- reaction 8 AlH3(N(CH3)3)(g) + TaBr5(g) → Al3Ta(s) + 5 AlH2Br(g) + 8 N(CH3)3(g) + 7 H2(g): CCSD(T) with measured sublimation enthalpies and rev-vdW-DF2's formation energy of the solid reaction enthalpy at 298 K 1.93 eV
- wurtzite InN (P63mc), S on N's site: DFT-r2SCAN distance from the S atom to its nearest neighbour, In (charge +1) 2.47 Å, displacement of the S atom from the lattice site (charge +1) 0.03 Å
- gaseous ZrCp2(OEt)2: PBE0-D3(BJ) dipole moment 0.45 D, HOMO energy -6.34 eV, calculated HOMO-LUMO gap 6.06 eV, zero-point energy 811.4 kJ/mol, standard entropy at 298 K 577 J/(mol K), harmonic wavenumber of the strongest infrared band 813 cm-1
- gas-phase dissociation Rh(C5Me5)⁻ → Rh⁻ + C5Me5: ωB97M-V//ωB97X-D3(BJ) (remark: not checked against measurements; an atom's spin-orbit lowering may be too small) dissociation energy at 0 K 2.54 eV
- C14 CdCu₂, relaxed using the r2SCAN functional: DFT-r2SCAN mean Fermi velocity 9.44 ×10⁵ m/s
- gaseous Fe(CO)3(PH3), name: tricarbonyl(phosphine)iron: ωB97M-V//ωB97X-D3(BJ) (remark: not checked against measurements; the double hybrid and the other functionals disagree) anion vertical detachment energy 2.03 eV
- bond cleavage in gaseous GaOI⁻ yielding GaO⁻ and a neutral I atom: ωB97M-V//ωB97X-D3(BJ) (remark: not checked against measurements) dissociation energy at 0 K 1.81 eV
- Tm-doped polar orthorhombic ZrO₂ (Pca2₁) with Tm on 12.5% of cation sites and charge-compensating vacancies on 3.12% of O sites, cell and ions relaxed to zero stress, single Zr₂₈Tm₄O₆₂ SQS cell, single-domain state, 1 along the long axis, 3 along P measured from the fluorite phase: DFT-r2SCAN (remark: not checked against measurements; the polar phase is strongly distorted; functionals disagree widely) piezoelectric constant e33 -0.16 C/m²
- Nb single atom on pristine 1H-phase WSe₂ monolayer, free-standing: rev-vdW-DF2 on r2SCAN+rVV10 geometries (remark: the same calculation in r2SCAN+rVV10 missed its lab check) energy relative to the free atom (at the transition state for passing through) -1.46 eV
- Ru on Si's site in a stack of amorphous SiO2 between Ru(0001) electrodes with 1.1 more O per nm², 2.1 Å from the electrode surface plane at interface 1, coordinated by 4 O, 10.5×10¹³ cm⁻²: LAK (remark: one site in one model; includes another atom's leaving its site) number of Bader electrons that the electrode gains from the defect -0.94, Bader charge of the Ru atom 0.89 e
- gas-phase dissociative ionization e⁻ + Sb(NMe2)3 → Sb(NMe2)2 + NMe2⁺ + 2 e⁻: PBE0-D3(BJ)//ωB97X-D3(BJ) (remark: not checked against measurements; a ground state's spin is unsure; the ion is taken intact, though it has a lower isomer) thermochemical threshold energy at 0 K 10.89 eV
- acetylacetone (enol) adsorbed on hydroxylated monoclinic ZrO2(-111), with 4.5 bridging OH per nm², molecular adsorption, coverage 0.75 nm⁻²: ωB97M-V//r2SCAN+rVV10 (remark: not checked against measurements; at best metastable, as a reacted form is lower in r2SCAN+rVV10; a bond of the surface opens) adsorption energy (negative if bound) -1.49 eV